DFT-PBEsol predicts that rhombohedral IrNi2AgO6 (R3) (remark: doubtful) has a bulk modulus of 159 GPa.
PET-OMat-S (machine-learned potential) gives trigonal V4Au2CN (P-3m1) a bulk modulus of 179 GPa.
MACE-MPA-0 (machine-learned potential) gives cubic PdAgZn2 (Fm-3m) a bulk modulus of 107 GPa.
PET-OMat-S (machine-learned potential) predicts that triclinic In5SnAs3Te (P1) has a bulk modulus of 40 GPa.
SevenNet-l3i5 (machine-learned potential) predicts that tetragonal Zr2Co2Au (P4/mbm) has a bulk modulus of 146 GPa.
r²SCAN+rVV10 predicts that trigonal AgSnSb (P3m1) has a bulk modulus of 58 GPa.
DFT-PBEsol gives cubic In3Se4 (Fd-3m) a bulk modulus of 52 GPa.
PET-OMAD-S (machine-learned potential) predicts that monoclinic AlGaPSb (Pm) has a bulk modulus of 62 GPa.